Calculated properties

An F atom (in F3Si; bonded to Si, and to Al of the surface) of reacted SiF4 (split into F3Si (on Al, F and O) and F (on Al)) on F-terminated amorphous Al₂O₃ (7.2 F nm⁻²) (at a coverage of 0.90/nm²) was studied in HSE06 ΔSCF on r²SCAN+rVV10 geometries (remark: not checked against measurements; one small patch, and a learned potential made the glass; the surface is metastable, as it has a lower form; other products may be lower), where its F 1s binding energy shift relative to F bonded to Si in gas-phase SiF₄ equals -1.08 eV.
polar orthorhombic HfO₂ (space group 29) with a cation-site Te fraction of 12.5% (cell and ions relaxed to zero stress, single Hf₂₈Te₄O₆₄ SQS cell, single-domain state, 1 along the long axis, 3 along P measured from the fluorite phase) was studied in DFT-LDA (remark: not checked against measurements), where its e31 equals -1.40 C/m2, its e32 equals -1.17 C/m2, its e15 equals -0.31 C/m2 and its e24 equals 0.57 C/m2.